First-principles data

Crystal	Symmetry	Case	Functional	Remark	Surface energy [J/m2]
(10-11) Rh4Co surface	R-3m, no. 166	4.6 Å film	MACE-MPA-0 (machine-learned potential)	-	2.11
(010) Hf2NbVN4 surface	Cm, no. 8	4.7 Å film	rMS-RPBEl	doubtful: it includes the strain energy of another functional's geometry	2.54
(010) Mg2Pd3Zn4 surface	C2/m, no. 12	7.8 Å film	DFT (PBEsol)	-	1.36
(001) RbCuTe3 surface	C2/c, no. 15	7.7 Å film	HSE06 hybrid DFT	doubtful: it includes the strain energy of another functional's geometry	0.06